Compound  Space group  Theory  Calculated electronic band gap [eV]
BeCs₂GeTe₄  C2/c, #15  HSE  1.03